Computed values

Within HSE06, the point defect Pb<sub>Ga</sub> (4-fold site) in triclinic In<sub>4</sub>Ga<sub>2</sub>N<sub>5</sub>As (P1) (1 out of 4) is found to have a density of states within about 0.4 eV of the Fermi level of 0.037 states/eV per atom.
The point defect In<sub>Pd</sub><sup>×</sup> (site 4 of 5) in tetragonal Pd<sub>14</sub>InSb (P4/mmm) (32-atom simulation cell) was studied in r2SCAN, where its density of states within about 0.4 eV of the Fermi level equals 0.879 states/eV per atom.
triclinic HfTi<sub>5</sub>N<sub>4</sub> (P-1) was studied in r²SCAN+SOC, where its density of states within about 0.4 eV of the Fermi level equals 0.513 states/eV per atom.
Within HLE17, the point defect Ti<sub>Hf</sub> in rhombohedral Be<sub>17</sub>Hf<sub>2</sub> (R-3m) (1 out of 4) is found to have a density of states within about 0.4 eV of the Fermi level of 0.177 states/eV per atom.
Nb3In (Pm-3n) was studied in LDA (VWN), where its density of states within about 0.4 eV of the Fermi level equals 1.367 states/eV per atom.
Y2LuSc3Pd6 (Immm) was studied in HSE12s, where its density of states within about 0.4 eV of the Fermi level equals 0.523 states/eV per atom and its energy of mixing from YScPd2 and LuScPd2 in the Fm-3m structure equals 0.462 meV/atom.
The point defect V<sub>Al</sub><sup>×</sup> (next to 8 Al, 2 Cu and 2 Ti) in tetragonal TiAgCuAl<sub>9</sub> (P4mm) (24-atom simulation cell) was studied in LDA, where its density of states within about 0.4 eV of the Fermi level equals 0.479 states/eV per atom.
Within r2SCAN, the point defect V<sub>La</sub><sup>×</sup> in rhombohedral CaLa<sub>2</sub>CoO<sub>6</sub> (R-3) (30-atom simulation cell) (remark: doubtful: the run may have ended in a false, metastable or unconverged electronic or spin state) is found to have a density of states within about 0.4 eV of the Fermi level of 0.311 states/eV per atom, a spin polarisation near the Fermi level of -98.33 % and a largest spin moment on one atom of 1.450 μB.
The point defect Al<sub>Zn</sub> (site 1 of 3) in tetragonal Sr<sub>2</sub>Pd<sub>3</sub>CuZn<sub>4</sub> (P-4m2) (25% Al substitution) was studied in r2SCAN, where its density of states within about 0.4 eV of the Fermi level equals 0.395 states/eV per atom.
Within GFN1-xTB (tight binding), the point defect B<sub>O</sub> in anti-CdI2-type dititanium oxide (1 out of 9) is found to have a density of states within about 0.4 eV of the Fermi level of 2.551 states/eV per atom.
Fe2Pt4Ni3 (C2/m) was studied in BEEF-vdW, where its density of states within about 0.4 eV of the Fermi level equals 1.008 states/eV per atom, its spin polarisation near the Fermi level equals -40.71 % and its largest spin moment on one atom equals 2.999 μB.
Within WC, the point defect Ga<sub>Ni</sub> in rhombohedral FeCo<sub>2</sub>Ni (R3m) (25% Ga substitution) is found to have a density of states within about 0.4 eV of the Fermi level of 1.116 states/eV per atom, a spin polarisation near the Fermi level of -36.85 %, a net spin moment of the cell of 22.82 μB and a largest spin moment on one atom of 2.204 μB.
The point defect V<sub>Zr</sub><sup>×</sup> in trigonal ZrRhAs (P31m) (27-atom simulation cell) was studied in r²SCAN+rVV10 (remark: doubtful: the average over energy may be far from the value at the Fermi level itself, and can even change the other way), where its density of states within about 0.4 eV of the Fermi level equals 0.518 states/eV per atom.
ScGe (Cmcm) was studied in PBEsol, where its density of states within about 0.4 eV of the Fermi level equals 0.509 states/eV per atom.
Within r2SCAN, trigonal Sn<sub>2</sub>AsTe (P-3m1) is found to have a density of states within about 0.4 eV of the Fermi level of 0.433 states/eV per atom.
rhombohedral Hf<sub>2</sub>GaC (R3m) was studied in PBEsol, where its density of states within about 0.4 eV of the Fermi level equals 0.338 states/eV per atom.
Within r2SCAN, the point defect V<sub>Zn</sub><sup>×</sup> (site 1 of 2) in tetragonal MgAgZn<sub>2</sub> (I-4m2) (32-atom simulation cell) (remark: doubtful) is found to have a density of states within about 0.4 eV of the Fermi level of 0.247 states/eV per atom.
Te substituting for Cd in CdO (Fm-3m) (6.25% Te) was studied in r2SCAN, where its density of states within about 0.4 eV of the Fermi level equals 0.067 states/eV per atom.
Within LDA, the point defect Ti<sub>Ta</sub><sup>×</sup> in trigonal TiTaSi (P31m) (27-atom simulation cell) is found to have a density of states within about 0.4 eV of the Fermi level of 0.757 states/eV per atom.
Within LDA, Hf3Co4Si4 (Immm) is found to have a density of states within about 0.4 eV of the Fermi level of 0.652 states/eV per atom.
Within MS-B86bl, Ti3In (Pm-3m) is found to have a density of states within about 0.4 eV of the Fermi level of 1.262 states/eV per atom.
Within r2SCAN, the point defect Fe<sub>Ni</sub> in rhombohedral Mg<sub>4</sub>NiCu<sub>2</sub> (R-3m) (1 out of 4) is found to have a density of states within about 0.4 eV of the Fermi level of 0.383 states/eV per atom, a spin polarisation near the Fermi level of -7.00 %, a net spin moment of the cell of 2.557 μB and a largest spin moment on one atom of 3.050 μB.
Within PBEsol, the point defect F<sub>O</sub> in tetragonal La<sub>4</sub>Cu<sub>2</sub>O (I4/mmm) (1 out of 5) is found to have a density of states within about 0.4 eV of the Fermi level of 0.817 states/eV per atom.
Within PBEsol, the point defect Co<sub>Pt</sub><sup>×</sup> (site 1 of 5) in tetragonal MoCoPt<sub>14</sub> (P4/mmm) (32-atom simulation cell) is found to have a density of states within about 0.4 eV of the Fermi level of 1.212 states/eV per atom, a spin polarisation near the Fermi level of -18.60 %, a net spin moment of the cell of 9.702 μB and a largest spin moment on one atom of 2.119 μB.
The point defect Ca<sub>Ba</sub> (site 2 of 2) in trigonal Ba<sub>3</sub>Fe<sub>2</sub>AlO<sub>9</sub> (P-3m1) (1 out of 9) was studied in r²SCAN+rVV10, where its density of states within about 0.4 eV of the Fermi level equals 0.207 states/eV per atom, its spin polarisation near the Fermi level equals 21.34 %, its net spin moment of the cell equals 21.07 μB and its largest spin moment on one atom equals 3.667 μB.
Within r2SCAN, AuAgGe4P4 (P2/c) is found to have a density of states within about 0.4 eV of the Fermi level of 0.307 states/eV per atom.
Within optB86b-vdW, tetragonal BaMgAu<sub>2</sub>Ga (I-4m2) is found to have a density of states within about 0.4 eV of the Fermi level of 0.531 states/eV per atom.
A neutral Al vacancy in Pt2Al (I4/mmm) (27-atom cell) was studied in PBEsol, where its density of states within about 0.4 eV of the Fermi level equals 0.381 states/eV per atom.
The point defect Ge<sub>Ga</sub> in trigonal TaNiGa (P31m) (1 out of 9) was studied in r²SCAN+SOC, where its density of states within about 0.4 eV of the Fermi level equals 0.557 states/eV per atom.
Within WC, the point defect V<sub>Sb</sub><sup>×</sup> (site 2 of 2) in tetragonal Ca<sub>8</sub>Sb<sub>5</sub>Te (I-4) (28-atom simulation cell) (remark: doubtful: the average over energy may be far from the value at the Fermi level itself, and can even change the other way) is found to have a density of states within about 0.4 eV of the Fermi level of 0.115 states/eV per atom.
Within HSE06, cubic BaNiSb (P2<sub>1</sub>3) is found to have a density of states within about 0.4 eV of the Fermi level of 0.506 states/eV per atom.
Within SCAN+rVV10, the point defect Ti<sub>V</sub> in rhombohedral Hf<sub>2</sub>Nb<sub>2</sub>VC<sub>5</sub> (R3m) (1 out of 4) is found to have a density of states within about 0.4 eV of the Fermi level of 0.315 states/eV per atom.